Relaxed structures from a DFT study of these cases:
- an O vacancy with added F near the interface of amorphous HfO2 on amorphous SiO2
- an O vacancy near the interface of amorphous HfO2 on amorphous SiO2

They can include metastable forms and reference structures, such as a clean host or a free molecule. Learned potentials proposed many of the starting structures, and made any amorphous part.

A periodic cell (FHf40O149Si35, charge +1), relaxed in r2SCAN:
225
Lattice="11 0 0 0 11 0 0 0 24.3671" pbc="T T T"
O 7.039 3.7 0.077
Hf 8.049 7.368 0.138
Si 7.996 2.382 0.184
Hf 3.328 10.764 0.224
O 1.208 3.282 0.565
O 0.826 8.723 0.585
O 7.031 1.267 0.937
Hf 4.348 7.601 0.899
O 9.311 2.813 1.083
Hf 10.609 4.624 1.145
O 6.258 8.025 1.23
O 1.65 0.27 1.291
O 9.047 8.721 1.408
Hf 10.831 10.394 1.374
O 8.73 5.836 1.479
Hf 7.267 10.089 1.475
O 4.003 0.899 1.867
O 3.455 9.285 1.876
O 9.025 0.147 1.986
Hf 2.253 2.117 2.049
O 0.659 5.884 2.295
O 4.177 3.381 2.518
O 3.446 6.707 2.473
Hf 5.666 1.959 2.694
O 0.174 1.43 2.93
O 5.835 10.799 2.934
O 7.381 3.026 2.975
O 0.206 9.141 3.015
Hf 9.24 1.89 3.096
O 9.821 4.138 3.233
Hf 7.908 4.98 3.178
Hf 1.627 7.636 3.202
O 7.544 9.148 3.307
O 1.547 3.487 3.403
Hf 9.335 8.294 3.414
Hf 3.732 10.465 3.494
O 5.98 5.514 3.609
Hf 4.009 5.088 3.658
O 2.561 1.022 3.91
Hf 0.393 4.992 4.335
O 8.339 6.671 4.321
O 8.173 0.603 4.362
O 10.919 7.107 4.415
O 2.767 8.754 4.463
O 5.379 1.697 4.641
O 2.199 5.984 4.603
Hf 6.669 10.119 4.844
Hf 1.116 1.975 4.95
O 9.993 2.326 5.17
O 4.676 10.2 5.238
O 3.903 3.892 5.329
O 9.268 9.099 5.327
O 7.628 4.427 5.435
O 6.141 8.192 5.443
O 4.491 6.294 5.564
O 0.294 0.163 5.676
Hf 6.557 6.237 5.654
O 1.289 3.861 5.83
O 10.181 5.297 6.035
Hf 9.21 0.346 6.066
Hf 4.117 8.364 6.099
Hf 9.838 7.308 6.222
Hf 4.458 2.207 6.331
O 2.427 1.627 6.591
Hf 9.063 3.622 6.553
Hf 2.772 5.161 6.569
O 7.282 10.664 6.704
O 8.043 6.795 7.051
O 0.472 8.065 7.127
O 8.383 1.833 7.152
Hf 0.859 10.108 7.234
O 2.802 9.7 7.339
O 3.162 7.02 7.449
O 4.833 0.601 7.617
O 5.927 2.879 7.612
O 9.84 10.357 7.768
O 3.421 3.657 7.945
O 5.092 8.729 7.909
O 10.963 3.054 7.977
O 1.26 5.495 8.016
O 5.819 5.76 8.09
Hf 6.789 0.973 8.23
Hf 1.737 2.329 8.396
O 8.802 4.255 8.48
O 0.967 0.491 8.713
Hf 1.665 7.41 8.776
Hf 7.784 6.032 8.931
Hf 4.104 10.235 8.912
Hf 5.109 4.001 9.249
Hf 10.807 4.666 9.231
O 9.791 6.517 9.232
Hf 4.905 7.322 9.351
F 3.292 1.338 9.545
O 8.435 1.131 9.642
O 0.433 8.957 9.587
O 6.152 10.415 9.554
O 3.181 8.454 9.665
Hf 10.114 10.794 9.74
O 6.936 7.577 9.828
O 3.801 5.75 9.925
O 5.919 2.168 10.092
O 1.388 3.527 10.229
O 6.875 4.603 10.184
O 1.059 6.256 10.481
Hf 8 2.914 10.572
O 9.073 9.28 10.662
O 9.85 3.715 10.881
Hf 10.417 7.678 10.898
O 3.985 3.618 11.026
Hf 7.073 9.347 10.998
O 10.826 0.907 11.147
O 3.944 10.636 11.2
O 5.119 8.353 11.262
Hf 4.301 1.696 11.507
Hf 2.581 5.06 11.46
Hf 0.292 2.623 11.873
O 8.977 6.652 11.895
O 7.298 10.922 12.138
Si 4.186 9.341 12.17
O 2.397 1.871 12.323
O 7.886 2.447 12.438
O 0.375 7.902 12.567
O 1.048 4.363 12.945
O 5.477 1.629 13.023
O 3.48 5.926 12.986
O 7.268 8.228 12.976
O 2.919 8.751 12.968
Si 7.051 1.205 13.078
Si 8.402 7.07 13.327
O 5.218 9.766 13.38
Si 1.856 1.445 13.835
O 0.336 1.95 13.758
O 1.95 10.875 14.01
Si 0.075 7.62 14.122
Si 6.159 8.691 14.141
O 9.657 4.179 14.235
O 7.715 5.879 14.163
O 9.471 7.817 14.297
Si 0.254 4.573 14.409
Si 4.321 6.056 14.359
O 5.351 7.33 14.383
Si 2.315 9.369 14.362
O 7.531 0.903 14.581
O 5.07 4.627 14.576
O 0.446 6.153 14.637
O 2.819 2.187 14.873
O 0.996 8.654 14.937
Si 8.416 4.769 15.129
O 7.043 9.392 15.298
O 3.424 9.324 15.533
O 7.231 3.811 15.713
O 3.473 6.306 15.734
O 0.717 3.888 15.793
Si 7.7 10.84 15.768
Si 5.614 3.921 15.943
O 4.962 2.463 16.253
O 9.243 10.87 16.279
Si 3.41 2.018 16.37
O 9.149 5.448 16.396
O 0.322 1.447 16.84
O 3.104 0.529 16.885
Si 3.379 9.957 17.023
O 6.861 0.295 17.061
Si 0.906 2.963 17.104
O 5.083 4.837 17.19
Si 4.211 6.219 17.187
O 2.511 2.945 17.351
O 5.325 7.368 17.431
Si 10.039 0.656 17.466
O 4.79 9.856 17.717
Si 8.947 5.724 17.969
O 2.38 9.093 17.95
O 9.169 1.808 18.24
O 7.631 6.566 18.192
Si 6.189 10.392 18.201
O 3.104 6.497 18.336
O 0.17 3.489 18.454
O 10.212 6.553 18.512
O 7.034 9.053 18.549
Si 6.454 7.538 18.581
O 10.424 10.592 18.628
O 8.719 4.343 18.766
Si 2.608 7.896 19.032
Si 9.703 3.111 19.06
O 5.986 0.284 19.51
O 1.225 7.623 19.754
Si 10.685 7.236 19.888
O 5.914 7.129 20.058
Si 9.908 10.205 20.119
O 3.658 8.394 20.18
O 9.871 8.597 20.238
O 8.434 10.784 20.43
Si 7.034 0.533 20.693
O 9.695 2.88 20.68
O 7.22 2.121 20.808
O 10.495 6.169 21.102
Si 4.732 7.57 21.076
O 10.917 10.882 21.197
Si 8.379 2.874 21.635
O 3.945 6.297 21.696
O 7.836 4.345 22.019
O 6.354 10.992 22.046
O 5.417 8.511 22.232
Si 0.436 0.338 22.645
O 1 1.876 22.601
O 1.043 7.516 22.633
O 5.214 4.237 22.655
Si 10.676 6.585 22.658
O 2.603 4.125 22.772
Si 3.888 5.155 22.86
O 8.56 2.061 23.049
Si 6.147 9.738 23.005
O 1.742 10.294 22.977
Si 6.698 4.641 23.146
O 9.434 7.456 23.148
Si 1.977 2.819 23.507
O 6.775 6.173 23.57
Si 1.606 8.683 23.559
O 10.788 5.341 23.703
O 7.516 9.345 23.787
O 10.455 0.04 23.866
O 3.205 8.622 23.852
O 3.099 1.815 24.125
O 3.94 5.925 24.276
O 5.282 10.266 24.296

A periodic cell (FHf40O149Si35, charge +1), relaxed in r2SCAN:
225
Lattice="11 0 0 0 11 0 0 0 24.3671" pbc="T T T"
O 7.02 3.686 0.092
Si 7.977 2.37 0.21
Hf 8.026 7.368 0.173
Hf 3.341 10.796 0.215
O 1.216 3.295 0.562
O 0.92 8.723 0.783
Hf 4.342 7.611 0.87
O 7 1.272 0.971
O 9.297 2.774 1.113
Hf 10.567 4.59 1.147
O 1.674 0.349 1.316
O 6.244 8.048 1.251
O 8.697 5.802 1.471
O 8.986 8.694 1.477
Hf 7.22 10.086 1.51
Hf 10.846 10.514 1.525
O 3.523 9.341 1.819
O 4.021 0.944 1.853
O 8.956 0.131 2.043
Hf 2.321 2.191 2.042
O 0.638 5.85 2.264
O 3.398 6.731 2.417
O 4.133 3.413 2.539
Hf 5.65 1.978 2.717
O 0.045 1.218 3.038
O 7.333 3.073 2.99
O 5.795 10.835 2.964
Hf 1.525 7.645 3.098
O 0.153 9.21 3.101
Hf 9.171 1.887 3.158
O 9.765 4.132 3.242
Hf 7.883 5.025 3.202
O 1.391 3.403 3.368
O 7.471 9.198 3.39
Hf 9.274 8.395 3.479
Hf 3.685 10.479 3.467
Hf 3.999 5.175 3.64
O 5.958 5.589 3.604
O 2.522 1.045 3.882
Hf 0.366 4.948 4.312
O 8.307 6.734 4.335
O 10.863 7.095 4.343
O 2.761 8.731 4.337
O 8.13 0.626 4.433
O 2.147 5.967 4.552
O 5.402 1.711 4.676
Hf 6.573 10.191 4.907
Hf 1.06 1.889 4.996
O 9.938 2.337 5.194
O 3.923 3.936 5.314
O 4.566 10.264 5.257
O 7.57 4.489 5.448
O 9.286 9.164 5.443
O 4.402 6.36 5.484
O 6.056 8.254 5.509
Hf 6.474 6.295 5.68
O 1.278 3.822 5.798
O 0.226 0.224 6.037
O 10.165 5.262 6.012
Hf 3.988 8.416 6.054
Hf 9.145 0.373 6.152
Hf 9.819 7.265 6.161
Hf 4.456 2.265 6.334
O 2.481 1.69 6.536
Hf 2.739 5.171 6.513
Hf 8.985 3.651 6.56
O 7.216 10.707 6.747
O 8.026 6.864 7.009
O 8.243 1.895 7.109
O 0.379 7.976 7.148
O 2.528 9.568 7.161
O 3.203 6.999 7.474
Hf 0.564 10.002 7.634
O 5.848 2.989 7.654
O 4.768 0.665 7.765
O 3.361 3.726 7.925
O 4.896 8.978 7.918
O 10.932 2.978 8.014
O 1.214 5.454 7.957
O 5.785 5.88 7.953
O 9.692 10.67 8.162
Hf 6.73 1.064 8.274
Hf 1.769 2.347 8.357
O 8.74 4.322 8.486
O 1.621 0.342 8.742
Hf 3.534 10.372 8.737
Hf 1.643 7.318 8.764
Hf 7.75 6.151 8.866
Hf 10.776 4.653 9.213
Hf 4.817 7.441 9.199
Hf 5.01 4.091 9.266
O 9.745 6.511 9.27
O 0.425 8.834 9.508
F 3.385 1.696 9.62
O 8.306 1.704 9.607
O 3.068 8.521 9.65
O 6.955 10.508 9.59
O 6.875 7.691 9.727
O 3.735 5.826 9.888
Hf 9.235 0.007 10.104
O 5.866 2.337 10.16
O 1.398 3.53 10.199
O 6.727 4.855 10.172
O 1.02 6.2 10.447
Hf 7.913 3.285 10.671
O 9.001 9.091 10.819
O 10.72 0.913 10.922
O 9.875 3.793 10.908
Hf 10.441 7.661 10.91
O 4.077 10.694 11.009
Hf 6.992 9.245 11.099
O 3.987 3.739 11.178
O 5.046 8.292 11.153
Hf 4.328 1.777 11.519
Hf 2.547 5.118 11.484
Hf 0.302 2.578 11.756
O 7.788 0.028 11.986
O 9.089 6.528 11.982
Si 4.217 9.399 12.003
O 2.374 1.74 12.296
O 7.878 2.601 12.486
O 0.5 7.848 12.551
O 5.619 1.431 12.912
O 1.042 4.3 12.903
O 2.995 8.965 12.924
Si 7.234 1.2 12.984
O 3.391 6.029 13.02
O 7.368 8.153 13.001
O 5.486 9.748 13.048
Si 8.519 7.025 13.384
O 0.269 1.939 13.655
Si 1.778 1.41 13.808
Si 0.193 7.553 14.1
Si 6.216 8.682 14.073
O 1.739 10.857 14.125
O 9.627 4.161 14.23
O 7.751 5.924 14.273
O 5.297 7.41 14.32
O 9.595 7.818 14.307
Si 0.236 4.499 14.365
Si 4.284 6.119 14.356
Si 2.357 9.414 14.36
O 7.665 0.862 14.5
O 5.059 4.697 14.551
O 0.477 6.068 14.611
O 2.767 2.15 14.831
O 1.175 8.505 14.943
Si 8.427 4.746 15.172
O 7.029 9.413 15.25
O 3.531 9.448 15.472
O 7.204 3.806 15.705
Si 7.721 10.847 15.734
O 0.679 3.809 15.752
O 3.482 6.368 15.751
Si 5.59 3.955 15.911
O 4.915 2.503 16.177
Si 3.375 2.034 16.332
O 9.227 10.832 16.346
O 9.186 5.36 16.454
O 3.114 0.557 16.901
O 0.304 1.421 16.865
O 6.81 0.331 16.968
Si 3.415 9.988 17.006
Si 0.874 2.946 17.099
O 5.078 4.854 17.175
Si 4.229 6.248 17.196
O 2.483 2.961 17.318
O 5.353 7.391 17.416
Si 10.03 0.64 17.515
O 4.794 9.876 17.755
O 2.41 9.076 17.882
Si 8.959 5.71 18.009
O 7.658 6.592 18.175
Si 6.211 10.434 18.159
O 9.152 1.8 18.272
O 0.142 3.488 18.446
O 3.133 6.511 18.356
O 10.229 6.536 18.547
O 7.076 9.097 18.482
Si 6.489 7.582 18.558
O 10.45 10.606 18.691
O 8.701 4.348 18.834
Si 2.624 7.922 19.019
Si 9.688 3.107 19.091
O 6.04 0.34 19.459
O 1.235 7.673 19.744
Si 10.707 7.245 19.909
O 5.943 7.201 20.038
O 3.668 8.425 20.171
Si 9.912 10.2 20.172
O 9.866 8.589 20.261
O 8.438 10.784 20.45
Si 7.043 0.549 20.686
O 9.702 2.874 20.711
O 7.227 2.134 20.832
O 10.545 6.184 21.13
Si 4.744 7.592 21.062
O 10.887 10.854 21.289
Si 8.384 2.88 21.669
O 3.966 6.297 21.653
O 6.334 10.978 22.008
O 7.843 4.352 22.056
O 5.419 8.505 22.247
O 0.97 1.864 22.644
Si 0.396 0.332 22.736
O 2.59 4.131 22.739
O 5.21 4.238 22.65
Si 10.649 6.583 22.697
Si 3.881 5.161 22.829
O 0.99 7.543 22.756
Si 6.154 9.744 23.001
O 8.552 2.053 23.077
O 1.696 10.29 23.082
Si 6.686 4.641 23.17
O 9.39 7.441 23.161
Si 1.973 2.831 23.498
O 6.742 6.169 23.614
O 10.745 5.314 23.709
Si 1.59 8.687 23.684
O 3.205 8.629 23.841
O 7.511 9.355 23.802
O 10.435 0.037 23.973
O 3.121 1.848 24.1
O 3.915 5.937 24.24
O 5.284 10.3 24.272

A periodic cell (FHf40O149Si35, net moment 1 μB), relaxed in r2SCAN:
225
Lattice="11 0 0 0 11 0 0 0 24.3671" pbc="T T T"
O 7.034 3.691 0.072
Si 7.995 2.375 0.184
Hf 8.05 7.336 0.169
Hf 3.331 10.772 0.187
O 1.245 3.246 0.591
O 0.803 8.726 0.567
O 7.016 1.259 0.911
Hf 4.334 7.604 0.897
O 9.311 2.803 1.079
O 1.648 0.265 1.214
Hf 10.616 4.597 1.164
O 6.251 7.998 1.231
O 9.042 8.704 1.41
Hf 10.825 10.401 1.392
O 8.751 5.821 1.518
Hf 7.266 10.069 1.472
O 3.987 0.891 1.851
O 3.447 9.269 1.856
O 8.996 0.135 1.975
Hf 2.21 2.053 2.112
O 0.697 5.8 2.328
O 4.169 3.374 2.526
O 3.45 6.694 2.475
Hf 5.663 1.947 2.659
O 0.153 1.343 2.846
O 5.845 10.786 2.912
O 7.386 3.005 2.964
O 0.21 9.095 3.002
Hf 9.252 1.87 3.11
Hf 7.933 4.945 3.241
Hf 1.625 7.587 3.23
O 9.845 4.096 3.251
O 7.543 9.119 3.303
Hf 9.336 8.261 3.416
O 1.528 3.382 3.514
Hf 3.752 10.42 3.48
O 6.008 5.509 3.625
Hf 4.047 5.083 3.659
O 2.521 0.904 3.875
O 8.189 0.578 4.357
Hf 0.43 4.9 4.397
O 8.36 6.656 4.354
O 10.93 7.05 4.411
O 2.793 8.708 4.458
O 5.412 1.682 4.604
O 2.211 5.92 4.62
Hf 6.688 10.103 4.844
Hf 1.145 1.871 5.051
O 10.01 2.289 5.183
O 4.699 10.181 5.225
O 3.968 3.911 5.325
O 9.272 9.064 5.318
O 7.661 4.419 5.446
O 6.173 8.18 5.468
O 0.3 0.018 5.618
O 4.503 6.315 5.564
Hf 6.571 6.223 5.695
O 1.371 3.77 5.999
Hf 9.236 0.316 6.056
O 10.217 5.256 6.059
Hf 4.143 8.368 6.108
Hf 9.857 7.277 6.213
Hf 4.562 2.231 6.312
O 2.646 1.516 6.476
Hf 9.085 3.595 6.634
Hf 2.828 5.171 6.593
O 7.304 10.651 6.695
O 8.071 6.788 7.065
O 0.477 8.043 7.13
O 8.415 1.797 7.159
O 2.795 9.706 7.347
Hf 0.841 10.098 7.268
O 3.192 7.034 7.467
O 4.906 0.602 7.594
O 6.006 2.895 7.637
O 9.82 10.338 7.768
O 3.476 3.666 7.909
O 5.1 8.762 7.912
O 10.814 3.16 8.013
Hf 1.665 2.394 8.052
O 1.291 5.5 8.056
O 5.831 5.789 8.064
Hf 6.821 0.968 8.236
O 8.712 4.263 8.535
O 0.917 0.578 8.656
Hf 1.683 7.425 8.778
Hf 4.087 10.289 8.889
Hf 7.773 6.059 8.951
Hf 5.103 4.017 9.243
Hf 10.799 4.697 9.284
O 9.778 6.542 9.263
F 3.271 1.335 9.447
Hf 4.9 7.36 9.352
O 0.45 9.003 9.561
O 6.151 10.441 9.575
O 8.443 1.176 9.666
O 3.192 8.488 9.67
Hf 10.117 10.868 9.729
O 6.929 7.615 9.833
O 3.796 5.779 9.909
O 5.909 2.193 10.09
O 6.824 4.663 10.227
O 1.346 3.61 10.264
O 1.069 6.338 10.503
Hf 7.957 2.968 10.578
O 9.076 9.333 10.645
O 9.813 3.734 10.916
Hf 10.421 7.744 10.888
O 3.961 3.636 10.997
Hf 7.077 9.375 10.999
O 10.841 0.895 11.187
O 3.912 10.645 11.178
O 5.117 8.37 11.276
Hf 4.25 1.706 11.439
Hf 2.557 5.077 11.426
Hf 0.292 2.646 11.841
O 8.985 6.709 11.905
Si 4.167 9.361 12.156
O 7.294 10.939 12.162
O 2.386 1.882 12.318
O 7.814 2.487 12.445
O 0.343 7.983 12.578
O 1.035 4.383 12.944
O 5.411 1.621 12.975
O 3.462 5.942 12.973
O 7.255 8.258 12.987
O 2.9 8.781 12.966
Si 6.99 1.232 13.068
Si 8.397 7.109 13.334
O 5.19 9.792 13.377
Si 1.835 1.47 13.825
O 0.326 1.997 13.753
O 1.909 10.898 14.025
Si 0.056 7.652 14.124
Si 6.131 8.718 14.134
O 9.635 4.191 14.237
O 7.709 5.91 14.164
Si 4.299 6.076 14.34
O 9.453 7.854 14.322
Si 0.234 4.586 14.393
O 5.329 7.353 14.379
Si 2.296 9.394 14.359
O 7.442 0.949 14.591
O 5.054 4.651 14.571
O 0.412 6.172 14.614
O 2.8 2.202 14.872
O 0.994 8.66 14.954
Si 8.402 4.792 15.125
O 7.002 9.425 15.302
O 3.408 9.354 15.533
O 7.211 3.843 15.717
O 3.449 6.324 15.718
O 0.696 3.921 15.793
Si 7.649 10.879 15.763
Si 5.593 3.946 15.936
O 4.94 2.489 16.253
O 9.2 10.913 16.263
Si 3.388 2.039 16.367
O 9.14 5.461 16.397
O 0.292 1.469 16.837
O 3.087 0.552 16.896
Si 3.356 9.979 17.025
O 6.831 0.315 17.079
Si 0.88 2.987 17.094
O 5.057 4.86 17.185
Si 4.184 6.239 17.17
O 2.485 2.964 17.348
O 5.296 7.389 17.419
Si 10.005 0.679 17.456
O 4.761 9.871 17.73
Si 8.926 5.742 17.966
O 2.357 9.112 17.953
O 9.14 1.832 18.235
O 7.605 6.583 18.165
Si 6.161 10.404 18.213
O 3.076 6.513 18.32
O 0.142 3.511 18.447
O 10.184 6.571 18.523
Si 6.426 7.547 18.569
O 7.005 9.062 18.555
O 10.388 10.607 18.614
O 8.692 4.364 18.769
Si 2.587 7.909 19.027
Si 9.677 3.131 19.056
O 5.954 0.287 19.528
O 1.207 7.63 19.753
Si 10.668 7.244 19.902
O 5.888 7.117 20.039
Si 9.889 10.221 20.115
O 3.642 8.392 20.176
O 9.862 8.611 20.245
O 8.408 10.784 20.416
Si 7.012 0.53 20.705
O 9.673 2.89 20.672
O 7.201 2.117 20.819
O 10.484 6.168 21.108
Si 4.714 7.558 21.069
O 10.884 10.911 21.192
Si 8.365 2.875 21.637
O 3.929 6.283 21.683
O 7.817 4.345 22.014
O 6.35 10.975 22.058
O 5.413 8.497 22.217
O 0.964 1.877 22.624
O 1.036 7.501 22.633
Si 0.41 0.335 22.654
O 5.2 4.234 22.658
Si 10.675 6.564 22.674
O 2.587 4.116 22.777
Si 3.869 5.149 22.86
O 1.716 10.283 22.945
O 8.56 2.062 23.045
Si 6.15 9.708 23.008
Si 6.684 4.636 23.15
O 9.424 7.42 23.164
Si 1.988 2.792 23.513
O 6.765 6.165 23.578
Si 1.591 8.684 23.551
O 10.799 5.318 23.715
O 3.193 8.623 23.83
O 7.519 9.309 23.779
O 10.429 0.021 23.871
O 3.143 1.768 24.011
O 3.919 5.93 24.267
O 5.288 10.227 24.301

A periodic cell (FHf40O149Si35, charge +1), relaxed in HSE06:
225
Lattice="11 0 0 0 11 0 0 0 24.3671" pbc="T T T"
O 7.014 3.69 0.075
Hf 8.029 7.367 0.133
Si 7.977 2.382 0.184
Hf 3.311 10.766 0.229
O 0.795 8.731 0.549
O 1.181 3.283 0.561
O 7.022 1.267 0.945
Hf 4.328 7.603 0.895
O 9.29 2.82 1.078
Hf 10.589 4.636 1.139
O 6.238 8.031 1.219
O 1.631 0.262 1.296
Hf 10.817 10.379 1.346
O 9.019 8.72 1.405
O 8.718 5.835 1.48
Hf 7.256 10.09 1.476
O 3.984 0.903 1.873
O 3.452 9.292 1.87
O 9.024 0.144 1.977
Hf 2.229 2.115 2.049
O 0.645 5.881 2.299
O 4.17 3.388 2.527
O 3.432 6.708 2.473
Hf 5.648 1.962 2.701
O 0.167 1.449 2.938
O 5.821 10.806 2.934
O 7.369 3.022 2.976
O 0.195 9.123 2.989
Hf 9.232 1.888 3.086
O 9.811 4.137 3.225
Hf 7.898 4.971 3.18
Hf 1.618 7.628 3.215
O 7.533 9.16 3.307
O 1.542 3.49 3.404
Hf 9.324 8.303 3.415
Hf 3.715 10.469 3.493
O 5.974 5.519 3.608
Hf 4.001 5.092 3.663
O 2.544 1.024 3.909
Hf 0.384 4.992 4.324
O 8.324 6.681 4.311
O 8.171 0.602 4.358
O 10.907 7.109 4.412
O 2.757 8.758 4.459
O 5.356 1.698 4.644
O 2.19 5.985 4.604
Hf 6.654 10.131 4.84
Hf 1.101 1.98 4.948
O 9.978 2.331 5.17
O 4.662 10.196 5.229
O 3.896 3.904 5.339
O 9.267 9.094 5.326
O 7.625 4.44 5.421
O 6.129 8.207 5.448
O 4.489 6.303 5.561
Hf 6.556 6.257 5.628
O 0.278 0.176 5.687
O 1.276 3.868 5.824
O 10.172 5.3 6.019
Hf 9.194 0.362 6.07
Hf 4.106 8.368 6.102
Hf 9.827 7.306 6.216
Hf 4.441 2.214 6.338
Hf 9.055 3.634 6.549
O 2.414 1.64 6.595
Hf 2.756 5.163 6.571
O 7.274 10.683 6.696
O 8.032 6.783 7.048
O 0.452 8.071 7.129
O 8.368 1.848 7.152
Hf 0.839 10.113 7.238
O 2.782 9.695 7.347
O 3.149 7.018 7.444
O 4.82 0.605 7.621
O 5.907 2.879 7.622
O 9.829 10.372 7.769
O 3.407 3.662 7.95
O 5.073 8.727 7.913
O 10.962 3.067 7.985
O 1.246 5.506 8.018
O 5.802 5.76 8.126
Hf 6.774 0.98 8.232
Hf 1.727 2.334 8.402
O 8.806 4.274 8.469
O 0.951 0.497 8.712
Hf 1.655 7.418 8.77
Hf 7.771 6.03 8.935
Hf 4.094 10.232 8.912
Hf 10.799 4.675 9.24
O 9.776 6.52 9.249
Hf 5.099 4.004 9.261
Hf 4.895 7.323 9.359
O 6.139 10.416 9.55
O 8.418 1.132 9.639
F 3.275 1.338 9.557
O 0.421 8.962 9.585
O 3.173 8.455 9.665
Hf 10.105 10.804 9.742
O 6.921 7.579 9.829
O 3.797 5.751 9.944
O 5.907 2.174 10.102
O 1.377 3.538 10.239
O 6.877 4.593 10.183
O 1.051 6.265 10.477
Hf 7.989 2.905 10.584
O 9.066 9.288 10.66
O 9.839 3.708 10.877
Hf 10.407 7.685 10.901
O 3.969 3.618 11.036
Hf 7.063 9.348 10.993
O 10.809 0.918 11.148
O 3.942 10.643 11.209
O 5.108 8.366 11.265
Hf 4.289 1.7 11.52
Hf 2.574 5.069 11.469
Hf 0.286 2.628 11.877
O 8.965 6.661 11.892
O 7.283 10.916 12.139
Si 4.178 9.349 12.178
O 2.385 1.868 12.344
O 7.88 2.434 12.444
O 0.365 7.885 12.573
O 5.475 1.625 13.025
O 1.03 4.367 12.953
O 3.474 5.925 13
O 7.257 8.224 12.972
O 2.905 8.775 12.972
Si 7.043 1.196 13.08
Si 8.392 7.068 13.322
O 5.209 9.76 13.39
Si 1.829 1.442 13.848
O 0.322 1.974 13.766
O 1.874 10.871 14.008
O 7.707 5.872 14.149
Si 0.06 7.607 14.124
Si 6.156 8.687 14.139
O 9.642 4.176 14.261
O 9.458 7.81 14.293
Si 0.238 4.564 14.42
Si 4.317 6.058 14.369
O 5.348 7.33 14.387
Si 2.281 9.379 14.361
O 7.53 0.892 14.578
O 5.059 4.629 14.588
O 0.425 6.143 14.646
O 2.804 2.149 14.895
O 0.98 8.637 14.938
Si 8.398 4.777 15.136
O 7.049 9.386 15.288
O 3.384 9.361 15.534
O 7.215 3.82 15.719
O 3.48 6.313 15.745
O 0.706 3.888 15.806
Si 7.702 10.831 15.761
Si 5.6 3.92 15.951
O 4.947 2.465 16.257
O 9.243 10.872 16.275
Si 3.401 2.014 16.39
O 9.109 5.48 16.399
O 0.317 1.448 16.842
O 3.107 0.537 16.939
Si 3.367 9.963 17.033
O 6.861 0.275 17.053
Si 0.899 2.962 17.113
O 5.068 4.826 17.2
Si 4.212 6.213 17.198
O 2.502 2.95 17.358
O 5.338 7.344 17.448
Si 10.036 0.657 17.462
O 4.793 9.832 17.689
Si 8.94 5.726 17.977
O 2.38 9.094 17.964
O 9.169 1.804 18.238
Si 6.182 10.377 18.188
O 3.106 6.5 18.341
O 7.635 6.561 18.255
O 0.168 3.475 18.468
O 10.211 6.547 18.512
Si 6.45 7.532 18.605
O 7.023 9.045 18.557
O 10.421 10.592 18.619
O 8.722 4.333 18.749
Si 2.604 7.893 19.037
Si 9.697 3.103 19.061
O 5.978 0.278 19.489
O 1.221 7.611 19.748
Si 10.681 7.236 19.884
O 5.9 7.136 20.077
Si 9.905 10.208 20.108
O 3.643 8.389 20.192
O 9.878 8.602 20.228
O 8.429 10.779 20.414
Si 7.023 0.516 20.675
O 9.666 2.877 20.679
O 7.201 2.1 20.809
O 10.481 6.178 21.102
Si 4.714 7.564 21.087
O 10.91 10.89 21.184
Si 8.352 2.863 21.634
O 3.929 6.287 21.695
O 7.804 4.33 22.013
O 6.341 10.957 22.015
O 5.391 8.494 22.253
Si 0.435 0.345 22.628
O 1.002 1.879 22.589
O 1.023 7.531 22.614
O 5.193 4.233 22.66
Si 10.66 6.598 22.655
O 2.59 4.123 22.78
Si 3.872 5.153 22.862
Si 6.127 9.73 23.001
O 1.737 10.3 22.962
O 8.534 2.061 23.051
Si 6.677 4.631 23.146
O 9.414 7.459 23.144
Si 1.959 2.821 23.511
Si 1.59 8.694 23.538
O 6.766 6.157 23.576
O 10.78 5.363 23.705
O 10.456 0.051 23.847
O 7.492 9.343 23.788
O 3.18 8.628 23.858
O 3.07 1.821 24.148
O 3.925 5.93 24.271
O 5.26 10.282 24.275
